Calculated properties

hexagonal Pr2Zn6Ge3 (P-62m), neutral Pr-site vacancy, Pr-rich by r2SCAN => unrelaxed defect formation energy 3.56 eV
monoclinic Cu2CdGeTe2Se2 (C2), H at an interstitial site, in the growth that favours it most by r2SCAN+rVV10 with HSE06 band edges (remark: further charges may be stable) => E_f(q = +1, EF = E_VBM) 1.28 eV, E_f(q = -1, EF = E_VBM) 2.79 eV
CuNbF6 (Fm-3m), (110) surface, ending in 2 F over CuNbF2, from the bulk band edges by HSE06 => ionization potential (IP) 6.2 eV
AlAs, O migration by the interstitial mechanism, zinc-blende, charge -2 by RPA+ on HSE06's orbitals => 3D migration barrier 2.48 eV
orthorhombic TiSn3O8 (Immm), native Ti interstitial by r2SCAN with HSE06 band edges (remark: further charges may be stable) => luminescence band width at 300 K for capture of a hole by the defect with charge +3 0.72 eV
orthorhombic disilicon dinitride oxide, Co interstitial migration, q = +1, unpaired electrons: 2 by HSE06 (remark: this method missed its lab check) => [0 0 1] migration barrier 0.26 eV
germanium, Au interstitial migration, q = +1 by RPA+ on HSE06's orbitals (remark: The program warned of gap_may_close) => 3D migration barrier 0.18 eV
BeZnSi2P4 (I-4), Ni on Zn's site, in the growth that favours it most by r2SCAN with HSE06 band edges => E_f(q = +2, EF = E_VBM) 0.83 eV, E_f(q = +1, EF = E_VBM) 0.44 eV, E_f(q = 0, EF = E_VBM) 0.80 eV, E_f(q = -1, EF = E_VBM) 1.99 eV, E_f(q = -2, EF = E_VBM) 3.90 eV
Ba2SrTeO6 (R-3), Sb on Te's site, in the growth that favours it most by r2SCAN with HSE06 band edges => E_f(q = +1, EF = E_VBM) 0.01 eV, E_f(q = 0, EF = E_VBM) 0.55 eV, E_f(q = -1, EF = E_VBM) 1.79 eV
monoclinic Al2Te5 (C2/m), N on the Te site, site 4i at 0.18 0 0.61 by r2SCAN+rVV10 with HSE06 band edges => (−1/0) thermodynamic transition level above the valence band edge 0.02 eV, (−1/0) thermodynamic transition level below the conduction band edge 1.41 eV
KGeO(PO4) (Pna21) by r2SCAN with HSE06 band edges (remark: only lower bounds) => depth of the n-type pinning level below EC 1.34 eV
hexagonal Bi3(TeO6)(BO3) (P63), Nd on the Bi site, in the growth that favours it most by r2SCAN with HSE06 band edges (remark: further charges may be stable) => formation energy (EF = Eg/2) 0.13 eV
tetragonal Ag2GaAlSe4(1 0 1) slab (I-4), terminated by Se over Ga, from the bulk band edges by HSE06 => ionization potential (IP) 6.2 eV
Sb1.917Rh0.083Te3 (R-3m), random substitutional alloy by r2SCAN+rVV10 => cell volume per atom 32 Å^3/atom
chalcopyrite zinc tin arsenide, neutral Sn-site vacancy, Sn-rich by r2SCAN+rVV10 (remark: ends as As on Sn's site beside a vacancy of As) => ΔEf 2.2 eV
tetragonal Ba2TmCu3O6(1 0 1) slab (P4/mmm), terminated by CuO over Ba by r2SCAN => E_vac − EF 3.5 eV